Calculated properties

Q: What does PET-OMat-S (machine-learned potential) give for spinel magnesium cobaltite?
A: The shear modulus (Hill average) is 70.08 GPa, the Young's modulus (Hill average) is 186.7 GPa, the elastic constant C11 is 242.8 GPa, the elastic constant C12 is 156.1 GPa, the elastic constant C44 is 96.68 GPa and the Poisson's ratio (Hill average) is 0.332.

Q: What does SevenNet-l3i5 (machine-learned potential) give for rhombohedral Al₂In₃As₄Sb (R3m, rhombohedral)?
A: The shear modulus (Hill average) is 21.43 GPa, the Young's modulus (Hill average) is 56.45 GPa, the elastic constant C11 is 81.56 GPa, the elastic constant C12 is 36.31 GPa, the elastic constant C13 is 34.37 GPa and the elastic constant C33 is 90.88 GPa.

Task: estimate the PET-MAD-S 1.6 (machine-learned potential) result for orthorhombic SnCaBaAs₂ (Cmc2₁, orthorhombic).
Answer: shear modulus (Hill average) 20.52 GPa, Young's modulus (Hill average) 52.18 GPa, Poisson's ratio (Hill average) 0.271, longitudinal speed of sound in a polycrystal 3.671 km/s, transverse speed of sound in a polycrystal 2.057 km/s and elastic Debye temperature 218.1 K

Task: estimate the MACE-MPA-0 (machine-learned potential) result for hexagonal GaInLa₄N₂ (P6̄m2, hexagonal) (lattice fixed to that of Sc₄InGaN₂).
Answer: shear modulus (Hill average) 29.06 GPa, Young's modulus (Hill average) 84.11 GPa, elastic constant C11 253.4 GPa, elastic constant C12 246.0 GPa, elastic constant C13 278.3 GPa and elastic constant C33 453.8 GPa

Q: What does PET-OMat-S (machine-learned potential) give for cubic Sn₃MgN₄ (Pm3̄m, cubic)?
A: The shear modulus (Hill average) is 82.21 GPa, the Young's modulus (Hill average) is 204.6 GPa, the elastic constant C11 is 218.8 GPa, the elastic constant C12 is 90.48 GPa, the elastic constant C44 is 97.04 GPa and the Poisson's ratio (Hill average) is 0.244.

Task: estimate the MACE-MPA-0 (machine-learned potential) result for rhombohedral Mg₄KSb₃ (R3̄m, rhombohedral).
Answer: shear modulus (Hill average) 12.94 GPa, Young's modulus (Hill average) 32.96 GPa, elastic constant C11 51.32 GPa, elastic constant C12 26.70 GPa, elastic constant C13 11.74 GPa and elastic constant C33 30.19 GPa

Q: What does SevenNet-l3i5 (machine-learned potential) give for AgCu6Ge (P-6m2)?
A: The shear modulus (Hill average) is 30.54 GPa, the Young's modulus (Hill average) is 84.94 GPa, the elastic constant C11 is 169.3 GPa, the elastic constant C12 is 113.3 GPa, the elastic constant C13 is 103.2 GPa and the elastic constant C33 is 188.4 GPa.

Task: estimate the MACE-MPA-0 (machine-learned potential) result for tetragonal RhIrZrMg (P4̄2m, tetragonal).
Answer: shear modulus (Hill average) 53.38 GPa, Young's modulus (Hill average) 143.2 GPa, elastic constant C11 187.2 GPa, elastic constant C12 143.5 GPa, elastic constant C13 118.8 GPa and elastic constant C33 219.9 GPa

Task: estimate the EAM (force field) result for rhombohedral Cu₂Pd₃ (R3̄m, rhombohedral).
Answer: shear modulus (Hill average) 42.11 GPa, Young's modulus (Hill average) 116.5 GPa, elastic constant C11 241.5 GPa, elastic constant C12 137.8 GPa, elastic constant C13 122.0 GPa and elastic constant C33 252.6 GPa

Q: What does SevenNet-l3i5 (machine-learned potential) give for monoclinic Zn₂Ag₂F₇ (C2/m, monoclinic) (remark: doubtful: it relaxed to a cell whose proportions differ from the given one's by over 8%)?
A: The shear modulus (Hill average) is 5.78 GPa, the Young's modulus (Hill average) is 16.35 GPa, the Poisson's ratio (Hill average) is 0.415, the longitudinal speed of sound in a polycrystal is 3.079 km/s, the transverse speed of sound in a polycrystal is 1.172 km/s and the elastic Debye temperature is 153.3 K.

Task: estimate the PET-OMat-S (machine-learned potential) result for triclinic Ag₂ZnSiTe₃S (P1, triclinic).
Answer: shear modulus (Hill average) 16.77 GPa, Young's modulus (Hill average) 44.58 GPa, Poisson's ratio (Hill average) 0.329, longitudinal speed of sound in a polycrystal 3.507 km/s, transverse speed of sound in a polycrystal 1.771 km/s and elastic Debye temperature 194.4 K

Task: estimate the PBEsol result for tetragonal BiZnSrSb (I4/mmm, tetragonal).
Answer: shear modulus (Hill average) 21.89 GPa, Young's modulus (Hill average) 55.53 GPa, elastic constant C11 77.18 GPa, elastic constant C12 44.18 GPa, elastic constant C13 24.52 GPa and elastic constant C33 44.07 GPa

Q: What does PET-OMat-S (machine-learned potential) give for monoclinic Ga₂ZnRh₂La₃ (Cm, monoclinic)?
A: The shear modulus (Hill average) is 13.72 GPa, the Young's modulus (Hill average) is 38.03 GPa, the highest zone-centre vibration of the computed cell is 167.1 cm⁻¹, the energy relative to the Amm2 order is -2.799 meV/atom, the Poisson's ratio (Hill average) is 0.386 and the longitudinal speed of sound in a polycrystal is 3.183 km/s.

Task: estimate the PET-OMat-S (machine-learned potential) result for tetragonal ZnAuRhNb (I4̄m2, tetragonal).
Answer: shear modulus (Hill average) 43.22 GPa, Young's modulus (Hill average) 119.1 GPa, elastic constant C11 183.2 GPa, elastic constant C12 153.1 GPa, elastic constant C13 136.9 GPa and elastic constant C33 259.9 GPa

Task: estimate the PET-MAD-S 1.6 (machine-learned potential) result for triclinic GaAlAu₂SSe₃ (P1, triclinic).
Answer: shear modulus (Hill average) 15.17 GPa, Young's modulus (Hill average) 38.49 GPa, Poisson's ratio (Hill average) 0.269, longitudinal speed of sound in a polycrystal 2.698 km/s, transverse speed of sound in a polycrystal 1.517 km/s and elastic Debye temperature 174.4 K

Task: estimate the r²SCAN result for tetragonal In₅CuS₄Se₄ (P4̄2m, tetragonal).
Answer: shear modulus (Hill average) 18.49 GPa, Young's modulus (Hill average) 47.38 GPa, elastic constant C11 51.06 GPa, elastic constant C12 32.92 GPa and elastic constant C13 27.10 GPa